| compound | symmetry | case | method | result |
|---|---|---|---|---|
| TaVC2 | P4/mmm | (110) surface, 4.4 Å film | PBE | surface energy 1.5 J/m2 |
| orthorhombic In3PAsSb | Imm2 | (010) slab, film 4.4 angstroms in thickness | PBEsol | average nearest-neighbour interatomic distance 2.584 Å; film thickness t from the outermost nuclear positions 4.039 Å; min. internuclear distance 2.476 Å |